Simulation summary

crystalline InGaZnO4 (R3m) at a substitutional Te doping level of 1.4×10²¹/cm³ (Ga-site fraction 11.1%), crystal with Ga and Zn in separate layers, periodic array of neutral dopants, at the undoped r2SCAN lattice, site symmetry m, no spin-orbit coupling by TASK on r2SCAN geometries (remark: not checked against measurements; another form is close in energy, and other methods may prefer it) -> mean energy of the majority-spin Te p level in the conduction band (above the valence band edge) 5.06 eV, bottom of the majority-spin Te p level in the conduction band (above the valence band edge) 4.88 eV, top of the majority-spin Te p level in the conduction band (above the valence band edge) 5.36 eV, filling of the majority-spin Te p level in the conduction band 0.0 %, share on Te of the majority-spin Te p level in the conduction band 37 %